When adsorbed H2O on Ru(0001) with preadsorbed CH3 at 6.9 per nm² (1.02 nm² surface supercell) is calculated with rev-vdW-DF2, the net adsorbate charge (Bader partitioning of the electron density) is 0.02 e, the work function change upon adsorption, ΔΦ is -0.05 eV and the highest harmonic wavenumber of the adsorbate is 3623 1/cm.
When Ir(CH2CHCHCH2)Cp adsorbed on Ir(211) precovered with 7.7 NH per nm² (1.82 nm² surface supercell) is calculated with rev-vdW-DF2, the net adsorbate charge (Bader partitioning of the electron density) is -0.02 e, the work function change upon adsorption, ΔΦ is -0.28 eV and the highest harmonic wavenumber of the adsorbate is 3157 1/cm.